First-principles data

| formula | symmetry | case | functional | remark | mean radial shift ⟨Δr⟩ of the defect's first neighbours (negative if inward) [angstrom] | maximum displacement of a host atom from its unrelaxed position [angstrom] |
|---|---|---|---|---|---|---|
| Sn3PS4F3 | R3, #146 | neutral sulfur vacancy defect (site 2 of 2), 33 atoms/cell | PBEsol | - | 0.037 | 1.240 |
| Ca3Au8Sn3 | P-1, #2 | neutral calcium vacancy defect (next to 11 Au and 5 Sn), 28 atoms/cell | r2SCAN | - | -0.003 | 0.349 |
| Li2SrSiO4 (lithium strontium orthosilicate) | I-42m, #121 | neutral strontium vacancy defect, 32 atoms/cell | r2SCAN | - | 0.076 | 0.212 |
| VRhSb | F-43m, #216 | neutral vanadium vacancy defect, 24 atoms/cell | r2SCAN | doubtful | 0.143 | 0.143 |
| ScCo4Al8 | I4/mmm, #139 | neutral scandium-on-cobalt antisite defect, 26 atoms/cell | r2SCAN | - | 0.120 | 0.203 |
| CaRhN | P42/mmc, #131 | neutral rhodium vacancy defect, 24 atoms/cell | r2SCAN | - | 0.052 | 0.086 |
| Sc6InGa5 | Immm, #71 | neutral scandium vacancy defect (next to 6 Ga, 2 In and 6 Sc), 24 atoms/cell | r2SCAN | - | -0.120 | 0.471 |
| MnZn2O3 | Cc, #9 | neutral zinc vacancy defect (site 2 of 2), 36 atoms/cell | r2SCAN | - | 0.327 | 0.428 |
| ZnGa2O4 (zinc gallate) | Imma, #74 | neutral zinc vacancy defect, 28 atoms/cell | r2SCAN | - | 0.081 | 0.103 |
| HfCoSi | P4/nmm, #129 | neutral hafnium vacancy defect, 24 atoms/cell | r2SCAN | - | -0.018 | 0.109 |
| YPt6Ga | P4/mmm, #123 | neutral platinum vacancy defect (next to 8 Pt and 4 Y), 32 atoms/cell | r2SCAN | - | -0.026 | 0.112 |
| Zr2VAl3 | R-3m | neutral Al-on-Zr antisite, 24-atom cell | r2SCAN | - | 0.012 | 0.072 |